formula, symmetry, case, functional, remark, result, experimental value
FeCN2, P-6m2, -, PBEsol+SOC, -, density of states N(E) averaged over approximately EF ± 0.4 eV 0.492 states/eV per atom; maximum local spin moment 3.278 μ_B; maximum absolute site-resolved orbital moment m_orb 0.057 μ_B, -
Zn4InHg3Al4, I4mm, -, DFT-PBEsol, doubtful, density of states N(E) averaged over approximately EF ± 0.4 eV 0.319 states/eV per atom, -
TiNb2AlC2, P3m1, -, TM, -, density of states N(E) averaged over approximately EF ± 0.4 eV 0.347 states/eV per atom, -
SrCaIr4Ge4, Cmmm, -, r2SCAN+SOC, -, density of states N(E) averaged over approximately EF ± 0.4 eV 0.280 states/eV per atom, -
Co2CrS4, P-42m, -, DFT (LDA), doubtful: it relaxed to a cell whose proportions differ from the given one's by over 8%, density of states N(E) averaged over approximately EF ± 0.4 eV 0.778 states/eV per atom; maximum local spin moment 0.000 μ_B, -
CrAuSe4, P2/m, -, DFT-PBEsol, -, density of states N(E) averaged over approximately EF ± 0.4 eV 0.248 states/eV per atom; maximum local spin moment 2.684 μ_B, -
WPt, P-1, -, r2SCAN+SOC, -, density of states N(E) averaged over approximately EF ± 0.4 eV 0.537 states/eV per atom, -
La2SbSe, C2/m, -, HSE03, -, density of states N(E) averaged over approximately EF ± 0.4 eV 0.369 states/eV per atom, -
Fe3O4, Fd-3m, 5 GPa, SOGGA11, -, density of states N(E) averaged over approximately EF ± 0.4 eV 0.905 states/eV per atom; spin polarisation near the Fermi level -91.61 %; maximum local spin moment 3.429 μ_B, "Fe3O4 (Fd-3m) at ambient pressure: ordered moment = 3.7 μB (powder, for Fe, 298 K, B (octahedral) site, room temperature uncertain)"
V2HfWS8, Pmm2, on the lattice of V2TiWS8, DFT-r2SCAN, -, density of states N(E) averaged over approximately EF ± 0.4 eV 0.330 states/eV per atom; spin polarisation near the Fermi level 25.72 %; maximum local spin moment 0.919 μ_B, -
Nb3MoS5Se3, P3m1, -, optB86b-vdW, -, density of states N(E) averaged over approximately EF ± 0.4 eV 0.564 states/eV per atom, -
SrZnCdGeSi, C2, -, DFT-PBEsol, -, density of states N(E) averaged over approximately EF ± 0.4 eV 0.272 states/eV per atom; maximum phonon frequency at Γ (simulation cell) 340.7 cm-1, -
Y3Ag2AuCu3In3, Imm2, -, HSE12s, -, density of states N(E) averaged over approximately EF ± 0.4 eV 0.291 states/eV per atom; ΔE_mix vs. F-43m YAgCuIn and F-43m YAuCuIn -0.215 meV per atom, -
NbCo2Cu, Immm, -, DFT (LDA), -, density of states N(E) averaged over approximately EF ± 0.4 eV 0.596 states/eV per atom, -
Ti3NbPd2, P4/mmm, -, DFT-PBEsol, -, density of states N(E) averaged over approximately EF ± 0.4 eV 1.238 states/eV per atom, -
Cd2SnPbPSb3, P1, -, DFT-r2SCAN, -, density of states N(E) averaged over approximately EF ± 0.4 eV 0.101 states/eV per atom; maximum phonon frequency at Γ (simulation cell) 296.4 cm-1; ΔE_mix vs. C2 Cd2Sn2PSb3 and C2 Cd2Pb2PSb3 -0.154 meV per atom, -
La3Y3MgIn2Al3, Imm2, -, vdW-DF3-opt1, -, density of states N(E) averaged over approximately EF ± 0.4 eV 0.641 states/eV per atom, -
Hf3Se2, I4/mmm, -, optB88-vdW, -, density of states N(E) averaged over approximately EF ± 0.4 eV 0.384 states/eV per atom, -
RhAl, P4/mmm, -, revTPSS, -, density of states N(E) averaged over approximately EF ± 0.4 eV 0.345 states/eV per atom, -
Au4Ca4BiSb3, P-43m, -, DFT-r2SCAN, -, density of states N(E) averaged over approximately EF ± 0.4 eV 0.076 states/eV per atom; maximum phonon frequency at Γ (simulation cell) 204.3 cm-1; ΔE_mix vs. F-43m AuCaBi and F-43m AuCaSb 1.840 meV per atom, -
AlB2-type TiB2, P6/mmm, -, DFT (LDA), -, density of states N(E) averaged over approximately EF ± 0.4 eV 0.134 states/eV per atom, -
AgBrCl, P2/m, -, rev-vdW-DF2, -, density of states N(E) averaged over approximately EF ± 0.4 eV 0.670 states/eV per atom, -
zincblende InBi, -, -, revTPSS, -, density of states N(E) averaged over approximately EF ± 0.4 eV 0.122 states/eV per atom, -
TaNb2Au6Ga3, Cmmm, -, DFT-r2SCAN, -, density of states N(E) averaged over approximately EF ± 0.4 eV 0.475 states/eV per atom, -
4Hb-TaS2, -, -0.5% (0001) biaxial strain, r2SCAN+D3(BJ)-ATM, -, density of states N(E) averaged over approximately EF ± 0.4 eV 0.507 states/eV per atom; strain energy Es 0.762 meV per atom; mean in-plane stress (negative in compression) -1.282 GPa, -
TiVIr2O8, Immm, -, SCAN, -, density of states N(E) averaged over approximately EF ± 0.4 eV 0.393 states/eV per atom; spin polarisation near the Fermi level 18.91 %; maximum local spin moment 0.963 μ_B, -
NbSn2PtSe8, P2/m, -, optPBE-vdW, -, density of states N(E) averaged over approximately EF ± 0.4 eV 0.384 states/eV per atom, -
ThCr2Si2-type GdIr2Si2, -, +2% (001) biaxial strain, DFT-HSE06, -, density of states N(E) averaged over approximately EF ± 0.4 eV 0.247 states/eV per atom; maximum local spin moment 7.138 μ_B; strain energy Es 16.73 meV per atom; mean in-plane stress (negative in compression) 7.843 GPa, -
bcc Mo, -, -, OFR2, -, density of states N(E) averaged over approximately EF ± 0.4 eV 0.654 states/eV per atom, -
Ta6C5, C2/m, -2% (001) biaxial strain, BEEF-vdW, -, density of states N(E) averaged over approximately EF ± 0.4 eV 0.324 states/eV per atom; strain energy Es 15.96 meV per atom; mean in-plane stress (negative in compression) -10.80 GPa, -
Fe2Co4AlGaC2, I4/mmm, -, mBEEF, -, density of states N(E) averaged over approximately EF ± 0.4 eV 0.521 states/eV per atom; spin polarisation near the Fermi level -25.75 %; maximum local spin moment 2.152 μ_B, -
Y6P3TeSe2, C2/m, -, DFT-r2SCAN, -, density of states N(E) averaged over approximately EF ± 0.4 eV 0.334 states/eV per atom, -